Computed values

Formula; Space group; Functional; ΔE_f [eV/atom]
Rh2Ge; Pnma; r2SCAN; -0.47
NaGaTe2; I4/mcm; r2SCAN+rVV10; -0.71
Sr2YTaO6; I4/m; r2SCAN; -3.45
orthorhombic CrK2O3; No. 36; r2SCAN; -2.02
triclinic MoZr15Pb16O48; No. 1; r2SCAN; -2.64
hexagonal In2BaP2; No. 194; r2SCAN+rVV10; -0.76
tetragonal AlMg2LiSe4; No. 121; HSE06; -1.32
tetragonal Be2Mo2Ta; No. 127; r2SCAN; -0.27
Ba2LaAg5S6; C2/m; r2SCAN+rVV10; -1.27
CaY2Te4; P2/m; r2SCAN+rVV10; -1.74
Ga8Si7CO28; P1; r2SCAN; -2.42
garnet W2Nd3Li3O12; -; r2SCAN; -2.96
orthorhombic Ga2Zr4S; No. 55; r2SCAN; -0.75
tetragonal AgRh4Sc5; No. 123; r2SCAN; -0.91
Ti2S3; C2/m; r2SCAN; -1.62
triclinic Ir7MnBi8O32; No. 1; r2SCANh; -1.01
monoclinic InAg6Mg3; No. 11; r2SCAN; -0.14
wurtzite-stannite MgCu2SiS4; -; HSE06; -0.86
ThFeCo4; P-6m2; r2SCAN; -0.05
monoclinic Al16Ga8In7CuO48; No. 5; r2SCAN; -2.48
monoclinic Ga3Ba3N5; No. 15; r2SCAN+rVV10; -0.77
tetragonal Cu3AsTe4; No. 121; r2SCAN; -0.06
triclinic VTa8Tm7C16; No. 2; PBEsol; -0.60
monoclinic CdSb2Se4; No. 12; r2SCAN; -0.40
tetragonal Ga4ZnNi; No. 140; r2SCAN+rVV10; -0.16
NbIrZn; Pnma; r2SCAN; -0.39
monoclinic Cd8Si8Sb15Te; No. 5; HSEsol; 0.04
orthorhombic In2Ag2Ba; No. 62; r2SCAN; -0.36
half-Heusler HfCoBi; F-43m; r2SCAN; -0.32
orthorhombic Mg7Bi16TlO48; No. 69; r2SCANh; -1.29
orthorhombic barium tetratitanate; No. 59; r2SCAN+rVV10; -3.42
cubic ordered Ga0.25Al0.75Sb; No. 215; r2SCAN+rVV10; -0.23